Crystal; Symmetry; Case; Theory; Remark; Density of states within about 0.4 eV of the Fermi level [states/eV per atom]
CdSe; Fm-3m; started as Pnma; LDA (VWN); doubtful; 0.208